Calculated properties

r2SCAN+D3(BJ) gives Zn2Al2Se5 (space group P-3m1) an enthalpy of formation of -0.80 eV atom⁻¹. DFT-r2SCAN predicts that Zr3N (space group R-3c) has an enthalpy of formation of -1.03 eV atom⁻¹.